formula & system & method & remark & ¹⁷O Fermi contact term [MHz] & ¹⁷O hyperfine principal value (smallest in magnitude) [MHz] & ¹⁷O HFC tensor principal value of intermediate magnitude [MHz] & largest-magnitude principal component of the oxygen-17 hyperfine interaction [MHz] \\
\hline
non-crystalline InGaZnO$_{4}$ formed by cooling at 3 kelvin per picosecond & O atom (neighbours Ga at 1.85 Å (which has 3 O), Ga at 1.89 Å (5 O), Zn at 1.94 Å (5 O); 3.2 Å from the defect) at an O vacancy holding one H (charge 0; as H on metal; the missing O was bonded to 1 In, 1 Ga and 2 Zn; nearest metals Ga at 1.8 Å, Zn at 2.1 Å, In at 2.4 Å, Zn at 2.5 Å and Ga at 3.5 Å) & LAK on r2SCAN geometries & not checked against measurements; a learned potential made the glass; it may ionize in a larger cell; this form is never the stable one in HSE06 & -57.6 & -46.1 & -46.4 & -80.3 \\